Simulation summary

tetragonal spinel CuCr<sub>2</sub>O<sub>4</sub> by r²SCAN → net magnetic moment μ 0.00 μ_B/atom [experiment: saturation moment per atom = 0.071 μB (tetragonally distorted normal spinel)]
triclinic Cs<sub>5</sub>Co<sub>2</sub>O<sub>7</sub> in P-1, #2 by r2SCAN+U → atomic volume 23.2 A^3/atom
hexagonal LuScCd in P6<sub>3</sub>/mmc, #194 by r²SCAN → crystal density 7.58 g cm⁻³, formation energy ΔE<sub>cp</sub> relative to the most competing phases 6 meV per atom, E<sub>coh</sub> 3.35 eV per atom, DOS at E<sub>F</sub> 0.35 per eV per atom
tetragonal TlAuS<sub>2</sub> in P4/mbm, #127 by r²SCAN → atomic volume 25.2 A^3/atom
tetragonal Cs<sub>2</sub>PtI<sub>2</sub>Cl<sub>4</sub> in I4/mmm, #139 by HSE06, on r2SCAN+rVV10's cells → pressure coefficient of the HSE06 band gap -239.4 meV per GPa, band-gap deformation potential ∂E<sub>g</sub>/∂ln V calculated with HSE06 3.92 eV
tetragonal Ba<sub>4</sub>Fe<sub>2</sub>Te<sub>4</sub>I<sub>5</sub> in I4/m, #87 by r2SCAN+rVV10 → max. atomic moment 3.26 Bohr magnetons, magnetisation μ<sub>0M</sub> 0.00 T
rhombohedral Zn<sub>2</sub>GaCr<sub>3</sub>Se<sub>8</sub> in R-3m, #166 by r²SCAN → net magnetic moment μ 0.00 μ_B/atom
tetragonal Mo<sub>2</sub>NH in I4<sub>1</sub>/amd, #141 by r²SCAN → crystal density 9.14 g cm⁻³, formation energy ΔE<sub>cp</sub> relative to the most competing phases 83 meV per atom, E<sub>coh</sub> 4.80 eV per atom, DOS at E<sub>F</sub> 0.47 per eV per atom
monoclinic K<sub>2</sub>NaVO<sub>4</sub> in P2<sub>1</sub>/m, #11 by HSE06 → calculated E<sub>g</sub> (direct) 5.66 eV
hexagonal Mo<sub>3</sub>Si<sub>4</sub>O<sub>8</sub>S<sub>6</sub> in P-62m, #189 by r2SCAN+rVV10 → G-modulus 35 GPa, Young's modulus 90 GPa
orthorhombic ZnSnN2 in Pna21 by r²SCAN → atomic volume 13.5 A^3/atom
tetragonal Tl<sub>2</sub>MoCl<sub>6</sub> in I4/mmm, #139 by r2SCAN+U → E<sub>form</sub> -1.19 eV per atom